Simulation summary

With PBE0, we obtain for Ag2 C4 K1 N4 Na1 [P2/m] (at p = 2 GPa) a lowest optical phonon at the zone centre (negative if imaginary) of 30.93 cm⁻¹.